PET-OMat-S (machine-learned potential) predicts that tetragonal Ni2TiSi3 (101) in I4/mmm, No. 139 (film thickness 3.7 Å) has a surface energy γ of 1.82 J/m^2.